Calculated properties

With HISS, we obtain for Cr4Co2CAs (P-3m1) (on the lattice of Cr4Zn2CAs) a calculated energy band gap of 0.0 eV.
Calculations on CoRuAcO6 (P312, trigonal) (-3% isotropic strain within the (10-10) plane) with vdW-DF2 yield a calculated energy band gap of 0.0 eV.